Computed values

[PBEsol] SiO₂(101) (α-cristobalite, 4.9 single silanols/nm²), band of the rock of CH3 bonded to Si (mixed with the antisymmetric Si-C stretch of CH3 bonded to Si; the 2nd highest in wavenumber of 3 such; 2 modes per cell) at the reacting site before the step O-SiMe3* + HfCl4 → O-HfCl3* + SiMe3Cl (earlier: SiMe3(NMe2) binds at O-H and loses NMe2 as HNMe2), cell area 1.6 nm² (remark: not checked against measurements): IR band intensity per simulation cell (electric field along the surface normal) = 0.2 km/mol